Calculations on Ag2CdSiSe3S (Cm, No. 8) with r2SCAN yield a density of 5.24 g/cm³, an energy above competing phases of 33 meV/atom and a cohesive energy of 3.22 eV/atom. With r2SCAN, we obtain for TiAuAl (P63/mmc, No. 194) a density of 9.19 g/cm³, an energy above competing phases of -33 meV/atom, a cohesive energy of 4.46 eV/atom and a states at Fermi level of 0.57 per eV per atom. Calculations on RaY2O2 (I4/mmm, No. 139) with r²SCAN+rVV10 yield a density of 4.94 g/cm³, an energy above competing phases of 115 meV/atom, a cohesive energy of 5.71 eV/atom and a states at Fermi level of 0.46 per eV per atom. With r²SCAN+rVV10, we obtain for Ho6HgS4 (Cmcm, No. 63) a density of 8.86 g/cm³, an energy above competing phases of -10 meV/atom and a states at Fermi level of 0.48 per eV per atom.